DFT results

LAK on r2SCAN geometries predicts that an O atom (bonded to 2 In and 1 Zn; 3.23 Å from the defect) at an O vacancy (charge +2; the missing O was bonded to 3 In; nearest metals In at 2.3 Å, In at 2.5 Å, In at 2.7 Å, Ga at 3.2 Å and Ga at 3.6 Å) in low-density amorphous InGaZnO4 (4.75 g/cm³) (remark: such values missed their lab check; a learned potential made the glass) has an electric quadrupole coupling constant C_Q of the O-17 nucleus of 5.25 MHz.